DFT results

Formula & Space group & System & Functional & Remark & Electron work function [eV] \\
\hline
AlIr$_2$W & - & (110) surface slab, ca. 10 Å thick & LDA & - & 4.85 \\
LaRhSi$_2$ & Cmcm & (001) facet, 4.2 Å slab & r²SCAN & - & 3.85 \\
PPdSc & P$\bar{6}$2m & (10$\bar{1}$0) facet, 17.0 Å slab & HSE & - & 2.73 \\
layered LiO$_2$Rh & - & (11$\bar{2}$0) facet, 7.6 Å slab & GGA-PBEsol & - & 4.33 \\
Zr2O & P42/mnm & (001) surface, 8.1 Å film & r²SCAN & - & 3.34 \\
Ag$_3$InZn$_3$ & P6$_3$/m & (0001) facet, 9.3 Å slab & r²SCAN & - & 4.45 \\
Cu$_2$Pt$_3$W & P4/mmm & (101) facet, 8.0 Å slab & LDA & - & 5.31 \\
CuGe$_2$IrLa & I$\bar{4}$m2 & (100) facet, 4.2 Å slab & HSE & - & 3.77 \\
MnCuGa & P-6m2 & (11-20) surface, 6.1 Å film & BEEF-vdW & - & 4.70 \\
In$_3$NiPd & P$\bar{3}$m1 & (11$\bar{2}$0) facet, 8.9 Å slab & rMS-RPBEl & - & 4.22 \\
BaSr$_2$Zn & P4/mmm & (110) facet, 5.6 Å slab & optB88-vdW & doubtful & 1.07 \\
Ca$_2$CuMg$_2$ & R$\bar{3}$m & (11$\bar{2}$0) facet, 7.8 Å slab & HSE & - & 3.26 \\
Co$_4$Ga$_3$Zn & R$\bar{3}$m & (11$\bar{2}$0) facet, 4.0 Å slab & HSE & doubtful: the cells may be in different spin or electronic states, so their differences needn't come from the stated change & 4.36 \\
Ir$_4$PdSc$_5$ & P4/mmm & (110) facet, 4.5 Å slab & BEEF-vdW & - & 3.93 \\
MnTa & Pm$\bar{3}$m & (110) facet, 8.6 Å slab & LDA & - & 5.02 \\
AsBaF & Cmcm & (110) facet, 8.5 Å slab & r²SCAN & doubtful & 2.02 \\